- gas-phase reaction Rh(iPr-amd)(chd) + H2 → RhH(chd) + HiPr-amd, chd: 1,3-cyclohexadiene, iPr-amd: N,N'-diisopropylacetamidinato: transition-state theory on PBE0-D3(BJ) (remark: not checked against measurements; the saddle lies below the separated products; oxidative addition wasn't searched) log10 of the rate per molecule in s⁻¹ at a co-reactant partial pressure of 100 Pa and 300 °C -1.5, log10 of the rate per molecule in s⁻¹ at a co-reactant partial pressure of 100 Pa and 400 °C 0.0